{"compound": "Mo₄SeS₃Te₄", "system": "nanosheet", "method": "PBEsol", "remark": "doubtful: the cell and its end members may not have kept one structure", "alloy formation energy referenced to the corresponding MoSTe and MoSeTe sheets [meV per atom]": -2.068}